Computed values

Q: What does PET-MAD-S 1.6 (machine-learned potential) give for trigonal Sc2GaN3 (P-3m1, trigonal) (uniaxial strain ε = -2.4% along [11-20])?
A: The energy relative to the unstrained cell is 7.125 meV/atom and the uniaxial stress, positive in tension is -9.092 GPa.

Q: What does SevenNet-l3i5 (machine-learned potential) give for tetragonal ordered Mg0.5Cd0.25Zn0.25O (P4/mmm, tetragonal) (-1.5% biaxial strain parallel to (001))?
A: The energy relative to the unstrained cell is 4.017 meV/atom and the mean in-plane stress, positive in tension is -4.028 GPa.

Q: What does DFT-PBE give for Ba2TiSnO6 (P4/mmm) (-3% biaxial strain in the (110) plane) (remark: doubtful)?
A: The energy relative to the unstrained cell is 27.35 meV/atom.

Q: What does PET-OMat-S (machine-learned potential) give for orthorhombic PdSn4 (Ccce, orthorhombic) (-1.5% biaxial strain parallel to (100))?
A: The energy relative to the unstrained cell is 3.356 meV/atom and the mean in-plane stress, positive in tension is -1.417 GPa.